Calculated properties

r2SCAN+D3(BJ) predicts that ordered Zn2Sn0.75Ge0.25O4 (Cm) (remark: doubtful) has a directional harmonic mean hole mass ⟨1/m_h*⟩⁻¹ of 1.201 m0.